Calculated properties

DFT-PBEsol gives the (110) surface plane of Ag2 Al1 Mn2 S6 in C2/m (9.7 Å thin film) a work function of 5.52 eV. DFT (r2SCAN) predicts that a (001) film of Ba4PtP (about 10 Å thick (on the ordered crystal's own axes), with Pd for the outermost Pt) has a work function of 2.32 eV. hybrid DFT (HSE06) gives the (10-10) surface of Ti3Nb3Ge2Si in P-62m (5.9 Å film) a work function of 3.93 eV. DFT (r2SCAN) gives the (110) surface of Ti5TaIn4 in P4/mmm (8.3 Å film) a work function of 4.27 eV. DFT-PBEsol predicts that Bi substituting for Se (site 1 of 2) in a sheet of Sb2Se3 (1 in 18) (remark: doubtful: the result may have an error that comes from the set-up or the analysis) has a work function of 4.43 eV. DFT (LDA) predicts that the (110) surface plane of Bi1 Mg2 Pd1 in P4/mmm (7.0 Å thin film) has a work function of 4.16 eV. hybrid DFT (HSE06) gives the (100) surface plane of Pt1 Si2 V2 in P4/mbm (6.2 Å thin film) a work function of 4.04 eV. SG4 predicts that the (101) surface of Ca5Zn4Ga in P4/mmm (7.1 Å film) has a work function of 3.06 eV. r2SCAN-L predicts that the (110) surface plane of Au1 Ru4 Sc5 in P4/mmm (4.5 Å thin film) has a work function of 3.33 eV. HSE12s gives the (110) surface plane of Al1 La5 Mg4 in P4/mmm (5.5 Å thin film) a work function of 2.94 eV. DFT (LDA) predicts that the (010) surface plane of Ag1 Au2 Ca2 In3 Y1 in Amm2 (20.3 Å thin film) has a work function of 3.39 eV. DFT-PBEsol gives the (100) surface plane of Fe1 Ge1 Hf1 in I4/mmm (3.7 Å thin film) a work function of 4.40 eV.